First-principles data

C20H24N4O10 [P-1], at 1.5 GPa; mTASK (remark: doubtful); mean electron mass: 6.97 electron masses
Ta2Co [I4/mcm]; DFT (PBEsol); elastic constant C33: 398.7 GPa; elastic constant C44: 81.25 GPa; Poisson's ratio (Hill average): 0.342; longitudinal speed of sound in a polycrystal: 4.779 km/s; transverse speed of sound in a polycrystal: 2.341 km/s; elastic Debye temperature: 317.0 K
RuCu5Al4 [P3m1]; HISS; calculated band gap: 0.00 eV
ordered Cd0.75Hg0.25Te [Fmm2], +1.5% uniaxial deformation along [110], cell otherwise fixed; WC; calculated band gap: 0.22 eV [experimental value: Cd0.75Hg0.25Te (alloy, F-43m): optical gap 1.03 eV (film, electrodeposited, annealed at 300 C, optical absorption)]
CuHf [Pm-3m]; DFT (r2SCAN); bulk modulus: 140 GPa
Mg6SeS2Te3 [P31m], (0001) biaxial strain, ε = -0.5%; hybrid DFT (HSE06); volume: 28.2 Å³ per atom
EuNiGe3 [I4mm], on the lattice of EuPtGe3; DFT (PBEsol); largest spin moment on one atom: 6.504 μB
Ni2Fe2Co3 [R3m]; DFT (PBEsol); net moment: 1.52 μB per atom